Simulation summary

| formula | space group | case | theory | DOS within ~0.2 eV of E$_F$ [states/eV per atom] | strain energy E$_s$ [meV atom⁻¹] | average in-plane stress (tensile positive) [GPa] |
|---|---|---|---|---|---|---|
| Al2Cu | C2/m | -1% biaxial strain in the (001) plane | r2SCAN meta-GGA | 0.275 | 1.644 | -1.759 |